First-principles data

ordered LaCuGe0.5Sn0.5 [P-6m2] was studied in HSE06 (remark: doubtful: it includes the strain energy of another functional's geometry), where its formation energy from the elements equals -0.73 eV/atom.

CdGaZn2 [P4/mmm] was studied in r2SCAN+SOC, where its formation energy from the elements equals 0.12 eV/atom.

Within GGA-PBEsol, Co2SbAsTe2 [P21] is found to have a formation energy from the elements of -0.26 eV/atom.

Within GGA-PBEsol, Na3P2SbSr3 [P-62m] is found to have a formation energy from the elements of -0.81 eV/atom.

LaLuP2 [P4/mmm] was studied in HSE06, where its formation energy from the elements equals -1.69 eV/atom.

Within RPA@r2SCAN, Mo2NiRu [P4/mmm] is found to have a formation energy from the elements of 0.01 eV/atom.

Within rVV10, O8TiW2 [C2/m] is found to have a formation energy from the elements of -2.52 eV/atom.

GeHInSr [P3m1] was studied in GGA-PBEsol, where its formation energy from the elements equals -0.43 eV/atom.